{"formula": "4H-CSi", "case": "point defect Mn_Si, 4H polytype, quasi-cubic (k) Si site, charge state -1, 4 unpaired electrons, no free-carrier scattering, 1×10²⁰ cm⁻³, 300 K, RTA", "xc": "HSE06 (partly with r2SCAN force constants) + T-matrix and Boltzmann transport", "remark": "the same calculation in r2SCAN missed its lab check on dopants that give free carriers; the defect's scattering is probably a little low; leaves out scattering by the defect's spin or reorientation; rough, as its electronic state depends on the k-points", "upper cutoff frequency for 50% of the cumulative phonon thermal conductivity [THz]": 2.5, "phonon mean free path at 50% cumulative thermal conductivity [nm]": 1900}
{"formula": "rutile SnO2", "sg": "P42/mnm", "case": "P on O's site, charge +3, P relaxed off the site, like an interstitial beside a vacancy, no free-carrier scattering, 1e20 defects/cm³, 300 K, relaxation-time approximation", "xc": "r2SCAN + T-matrix and Boltzmann transport", "remark": "this method missed its lab check on dopants that give free carriers; the defect's scattering is probably a little low", "upper cutoff frequency for 50% of the cumulative phonon thermal conductivity [THz]": 2.5, "phonon mean free path at 50% cumulative thermal conductivity [nm]": 27}